First-principles data

[HISS] H_i point defect near the interface of a-Al2O3 on a-In3GaZn2O8, depth of 3.6 Å in amorphous In3GaZn2O8 from interface 2, 1 O neighbor(s) in charge state +1, 1 In and 1 Zn neighbor(s) in charge state -1 (remark: one site in one model; shallow levels aren't counted): most stable charge state over the full E_F range of the a-In3GaZn2O8 bandgap = 1 e